Calculated properties

r²SCAN+rVV10 run on m-ZrO2 (010) slab in vacuum (P21/c, 6 cation layers), biaxially strained by -1.5%, no adsorbates (remark: not checked against measurements) finished: interlayer spacing between cation layers 1 and 2 (numbered from the surface, averaged over both faces) = 2.444 Å, interlayer spacing between cation layers 2 and 3 (numbered from the surface, averaged over both faces) = 2.699 Å, interlayer spacing between cation layers 3 and 4 (numbered from the surface, averaged over both faces) = 2.629 Å
r²SCAN+rVV10 run on a free-standing (001) film of 8 cation layers cut from monoclinic (P21/c) Hf0.5Zr0.5O2, Hf and Zr in alternate planes, in-plane lattice relaxed, with areas as cut, bare (remark: not checked against measurements) finished: interplanar spacing of cation planes 1 and 2, indexed from the surface with the higher vacuum energy level = 2.626 Å, interplanar spacing of cation planes 2 and 3, indexed from the surface with the higher vacuum energy level = 2.691 Å, interplanar spacing of cation planes 3 and 4, indexed from the surface with the higher vacuum energy level = 2.630 Å, interplanar spacing of cation planes 4 and 5, indexed from the surface with the higher vacuum energy level = 2.676 Å, interplanar spacing of cation planes 5 and 6, indexed from the surface with the higher vacuum energy level = 2.631 Å, interplanar spacing of cation planes 6 and 7, indexed from the surface with the higher vacuum energy level = 2.693 Å
r²SCAN+rVV10 run on vacuum-separated HfO2 (100) slab containing 6 cation planes and constructed from the antipolar orthorhombic structure (space group Pbca), orientation given for a 10.0 × 5.2 × 5.0 Å bulk cell, each surface carrying 4 adsorbed H2O per 26 Å² (remark: not checked against measurements) finished: interlayer spacing between cation layers 1 and 2 (numbered from the surface, averaged over both faces) = 2.295 Å, interlayer spacing between cation layers 2 and 3 (numbered from the surface, averaged over both faces) = 2.687 Å, interlayer spacing between cation layers 3 and 4 (numbered from the surface, averaged over both faces) = 2.302 Å
r²SCAN+rVV10 run on unsupported (001) nanosheet of 6 cation layers taken from the θ polymorph of Al2O3 (C2/m), clean surfaces, biaxial strain ε = +2%, indices of the 11.8 × 2.9 × 5.6 Å bulk cell (remark: not checked against measurements) finished: interlayer spacing between cation layers 1 and 2 (numbered from the surface, averaged over both faces) = 2.893 Å, interlayer spacing between cation layers 2 and 3 (numbered from the surface, averaged over both faces) = 2.815 Å, interlayer spacing between cation layers 3 and 4 (numbered from the surface, averaged over both faces) = 2.563 Å